With PBE+U, we obtain for Ba3Mn2MoO9 (space group P63/mmc) a magnetic moment per atom of 0.5 Bohr magnetons per atom.